Simulation summary

compound & space group & case & theory & remark & Arrhenius activation energy at 300 °C of the net-transport (not tracer) diffusivity of Au (across (100)) [eV] & log10 of the net-transport (not tracer) diffusivity of Au in cm²/s at 100 °C (across (100)) & log10 of the net-transport (not tracer) diffusivity of Au in cm²/s at 300 °C (across (100)) & log10 of the net-transport (not tracer) diffusivity of Au in cm²/s at 400 °C (across (100)) \\
\hline
AuAl & P2$_{1}$/m & 0.2 at.% excess Al, cell with β = 92° & RPBE + transition-state theory with r2SCAN vibrations & the same calculation in r2SCAN missed its lab check on diffusion in compounds; a lower path may exist & 1.37 & -20.9 & -14.5 & -12.7 \\